DFT results

## the gas-phase dissociative electron attachment e⁻ + ZrOCl → ZrCl + O⁻
B2GP-PLYP-D3(BJ)//ωB97X-D3(BJ) results
remark: not checked against measurements; a ground state's spin is unsure
thermodynamic threshold energy at 0 K: 6.70 eV

## gas-phase dissociative ionization e⁻ + EtCOMe → CH3CO⁺ + C2H5 + 2 e⁻, parent molecule: 2-butanone
r2SCAN-D4//ωB97X-D3(BJ) results
thermodynamic threshold energy at 0 K: 10.29 eV

## gas-phase reaction e + AlF(OH) → Al(OH) + F⁺ + 2e
CCSD(T)//ωB97X-D3(BJ) results
remark: not checked against measurements
thermodynamic threshold energy at 0 K: 21.95 eV

## gas-phase dissociative attachment (e + Ru(O2CH)3 → O2CH + Ru(O2CH)2⁻)
PBE0-D3(BJ)//ωB97X-D3(BJ) results
remark: not checked against measurements; a ground state's spin is unsure
thermodynamic threshold energy at 0 K: 1.89 eV

## gas-phase dissociative ionization e⁻ + dmp → (CH3)2NCH2CHCH2⁺ + H + 2 e⁻, parent molecule: 3-dimethylaminopropyl radical
CCSD(T)//ωB97X-D3(BJ) results
remark: not checked against measurements
thermodynamic threshold energy at 0 K: 9.12 eV

## the gas-phase dissociative electron attachment e⁻ + MoSF4 → MoSF3 + F⁻
CCSD(T)//ωB97X-D3(BJ) results
remark: not checked against measurements; some of this molecule's thresholds have a large triples correction
thermodynamic threshold energy at 0 K: 1.12 eV

## the gas-phase dissociative ionization e⁻ + NEt2 → CH3CH2NCH2⁺ + CH3 + 2 e⁻, parent molecule: diethylaminyl radical
CCSD(T)//ωB97X-D3(BJ) results
remark: not checked against measurements
thermodynamic threshold energy at 0 K: 9.89 eV

## gas-phase reaction e + MnI2 → MnI + I⁺ + 2e
r2SCAN-D4//ωB97X-D3(BJ) results
remark: not checked against measurements; includes a large, rough spin-orbit shift
thermodynamic threshold energy at 0 K: 13.62 eV

## dissociative electron ionisation of an isolated YCl3(C2H4) molecule into YCl2(C2H4)⁺, atomic chlorine and 2 outgoing electrons
B2GP-PLYP-D3(BJ)//ωB97X-D3(BJ) results
remark: not checked against measurements
thermodynamic threshold energy at 0 K: 11.42 eV

## O⁻ formation from gaseous IrO2Br2 by electron-induced ion-pair dissociation, leaving IrOBr2⁺
r2SCAN-D4//ωB97X-D3(BJ) results
remark: not checked against measurements
thermodynamic threshold energy at 0 K: 11.31 eV

## gas-phase dissociative electron attachment e⁻ + P(NMe2)2 → P(NMe2)⁻ + NMe2
PBE0-D3(BJ)//ωB97X-D3(BJ) results
remark: not checked against measurements
thermodynamic threshold energy at 0 K: 2.09 eV

## the gas-phase dissociative ionization e⁻ + GeH(OH)3 → Ge(OH)3 + H⁺ + 2 e⁻
ωB97M-V//ωB97X-D3(BJ) results
remark: not checked against measurements
thermodynamic threshold energy at 0 K: 16.93 eV

## gas-phase dissociative electron attachment e⁻ + TiMeCl3 → TiCl3 + CH3⁻
CCSD(T)//ωB97X-D3(BJ) results
remark: not checked against measurements; some of this molecule's thresholds have a large triples correction
thermodynamic threshold energy at 0 K: 2.31 eV

## gas-phase electron-impact dissociative ionization e + SiH2=NH → H⁺ + SiHNH + 2e, parent molecule: silanimine
PBE0-D3(BJ)//ωB97X-D3(BJ) results
remark: not checked against measurements
thermodynamic threshold energy at 0 K: 16.87 eV

## gas-phase dissociative electron attachment e⁻ + MnCp(NH2) → Mn(NH2) + Cp⁻
ωB97M-V//ωB97X-D3(BJ) results
remark: not checked against measurements; a ground state's spin is unsure
thermodynamic threshold energy at 0 K: 1.70 eV

## gas-phase dissociative electron attachment e⁻ + nHexNH2 → CH3CH2CH2CH2CH2CH2 + NH2⁻, parent molecule: hexylamine
CCSD(T)//ωB97X-D3(BJ) results
remark: not checked against measurements
thermodynamic threshold energy at 0 K: 2.88 eV